Calculated properties

## Sc6GeS5 (C2/m), (010) surface, 16.5 Å film
optB86b-vdW results
density of states within about 0.2 eV of the Fermi level: 0.536 states/eV per atom

## Ti2Te2P (R-3m), two-dimensional (2D) nanosheet, 1-layer
DFT-LDA results
density of states within about 0.2 eV of the Fermi level: 0.475 states/eV per atom

## Mg6Ir2Rh, (0001)-oriented film, ≈8-Å-thick layer with the outermost Mg substituted by In, indices in the ordered crystal's lattice basis
HISS results
density of states within about 0.2 eV of the Fermi level: 0.190 states/eV per atom

## In3PAs2 (P-3m1), (10-10) surface, 3.4 Å film
MS-B86bl results
remark: doubtful
density of states within about 0.2 eV of the Fermi level: 0.433 states/eV per atom